First-principles data

With r²SCAN, we obtain for Ti4Mo2Si3C3 in #15 an Im ε_inter at ħω = 3 eV of 16 and an Im ε_inter at ħω = 5 eV of 13. With r2SCAN+rVV10, we obtain for Ag2InGaTe4 in #82 a formation enthalpy of -0.31 eV atom⁻¹. With r2SCAN+rVV10 shifted to the HSE06 gap, we obtain for Cs2PaNp2S6 in #12 a n (λ = 589 nm, E nearly ⊥ ab) of 2.11, a RI at 589 nm (vibration direction 4° from a) of 2.43 and a refractive index along the b axis at 589 nm of 2.86. With r2SCAN+rVV10, we obtain for N4I in #33 a mean atoms-in-molecules (AIM) charge on N of -0.01 e and a mean atoms-in-molecules (AIM) charge on I of 0.04 e.